Task: estimate the rev-vdW-DF2 result for the reaction SiCl* + H* → HCl* + Si* on Mo/Si-terminated tetragonal MoSi2(110) (remark: this method missed its lab check; only an estimate, as no saddle converged).
Answer: activation energy relative to the separately adsorbed reactants 1.18 eV

Task: estimate the r2SCAN result for an O atom (bonded to 2 Ga and 1 Zn; 2.85 Å from the defect) at an O vacancy holding one H (charge +1; as H on metal; the missing O was bonded to 2 Ga and 1 Zn; nearest metals Ga at 1.8 Å, Zn at 2.1 Å, Ga at 2.3 Å, Zn at 2.9 Å and In at 3.2 Å) in amorphous oxide with a metal composition of In:Ga:Zn = 2:1:2 (remark: not checked against measurements; a learned potential made the glass; without the cell's charged background, about 0.2 eV higher per unit of positive charge; with the core hole its sign may differ).
Answer: O 1s binding energy shift without final-state effects, relative to the O average in the defect-free film 0.10 eV and defect-induced initial-state shift in the O 1s binding energy of the same atom -0.08 eV

Q: What does optB88-vdW//r2SCAN+rVV10 give for the reaction O-H* + HfCp(NMe2)3 → O-Hf(C5H5)(NMe2)2* + HNMe2 (HfCp(NMe2)3 = (cyclopentadienyl)tris(dimethylamido)hafnium) at a full inhibitor layer of iodoethane (bound by EtI → C2H5* + I*; 1.7 per nm²) on amorphous HfO2 with 6.7 OH per nm² (1.19 nm² cell) (remark: not checked against measurements; one patch of a glass that a learned potential made)?
A: The energy of the separated products relative to the separated reactants is -1.13 eV.

Q: What does HSE06 on r2SCAN+rVV10 geometries give for layer-doped Pca21 HfO₂ (Al cation fraction 6.25%, adjacent cation planes parallel to the ab plane filled in succession, charge compensated by vacancies on 1.56% of the O sublattice) (Pbcm-mediated uniform switching, O displaced through the metal planes, Hf₃₀Al₂O₆₃ supercell, no external stress)?
A: The computed band gap E_g (at the transition state) is 5.54 eV.